Calculated properties

compound & space group & method & largest spin moment on one atom [μB] & lab value \\
\hline
MnTe & #36 & r2SCAN meta-GGA & 4.351 & MnTe (NiAs type, P63/mmc): ordered moment 5 μB (for Mn) \\